First-principles data

| Compound | Symmetry | Functional | Result |
|---|---|---|---|
| HgAl₂ | Fm3̄m | SOGGA | ΔEf 0.11 eV/atom |
| WMoRu₄Rh₂ | Amm2 | DFT-r2SCAN | ρ(300 K) 15.0 micro-ohm cm |